Calculated properties

Crystal & Space group & System & Functional & Result \\
\hline
Ba3Sc2BiO9 & P-3m1 & - & PBEsol & lattice constant a 5.890 Å; lattice constant c 7.230 Å \\
Ti2Pt9Ge & P4/mmm & copper atom occupying a platinum lattice site (CuPt) (site 1 of 4), 1 in 18 & r2SCAN & lattice constant a 3.925 Å; lattice constant c 11.67 Å; mean distance from the doped site to its 12 nearest neighbours 2.762 Å; change in volume per atom -1.006 % \\